TlMo2O2Cl7 [Pmmn, no. 59], neutral missing Cl atom (VCl) (site 2 of 3), 24-atom supercell, referenced to the pure elements / rev-vdW-DF2 / formation enthalpy 2.15 eV
SnTe [Fmmm] / HISS / mean density of states in a window of roughly ±0.4 eV centred on EF 0.167 states/eV per atom
NaZr2AsTe2 [R-3m, no. 166] / DFT-PBEsol / calculated bandgap 0.00 eV
La2Cu3AuAs4 [P-4m2, no. 115], neutral missing As atom (VAs) (site 1 of 3), cell size N_atoms = 40 / DFT-r2SCAN / mean density of states in a window of roughly ±0.4 eV centred on EF 0.214 states/eV per atom
Ti10Ge3Si3 [P-62m, no. 189], neutral missing Ti atom (VTi) (5-fold site), cell size N_atoms = 32 / DFT-r2SCAN / mean density of states in a window of roughly ±0.4 eV centred on EF 0.662 states/eV per atom
In2Ga2S5Se [C2] / PET-OMat-S (machine-learned potential) / formation energy from the elements -0.46 eV/atom
Sr3AlO4H [I4/mcm, no. 140], S dopant on an O site (SO), 1-in-16 replacement / B1WC / calculated largest eigenvalue gap in the neighborhood of the Fermi level 5.295 eV / calculated energy separation between the highest filled and lowest empty states 5.295 eV
CaTlTeI, Br dopant on an I site (BrI) in a sheet, 1-in-9 replacement / DFT-r2SCAN (remark: doubtful) / CBM depth below vacuum 3.44 eV